Calculated properties

At the HSE level, an N vacancy with added 2 H near the interface of Si3N4 on Si(001) (0.1 Å into the Si from interface 1) (remark: one site in one model; not checked against measurements) shows a binding energy (positive if bound) relative to 2 separate atoms of interstitial H 4.3 Å into the amorphous Si3N4 (Fermi level at the VBM of Si) of 0.47 eV, a binding energy (positive if bound) relative to 2 separate atoms of interstitial H 4.3 Å into the amorphous Si3N4 (Fermi level at mid-gap of Si) of 1.46 eV and a binding energy (positive if bound) relative to 2 separate atoms of interstitial H 4.3 Å into the amorphous Si3N4 (Fermi level at the CBM of Si) of 2.26 eV.